formula; case; method; remark; result
clean (-111) surface of monoclinic HfO2; ordered monolayer of the sulfonic acid C12H26O3S (R-SO3H → RSO3* + H*, R = dodecyl, H* on a surface anion), 4.58 molecules per nm², 2 per cell; rev-vdW-DF2; "this kind of calculation missed its lab check; such changes were mostly too negative"; coating-induced vacuum level shift without band bending -0.72 eV
clean Cu(111); ordered monolayer of the phosphonic acid C8H19O3P (R-PO(OH)2 → RPO3* + H2, R = octyl), 4.55 molecules per nm², 1 per cell; BEEF-vdW on rev-vdW-DF2 geometries; "this kind of calculation missed its lab check; such changes were mostly too negative"; work function shift ΔΦ on coating -0.95 eV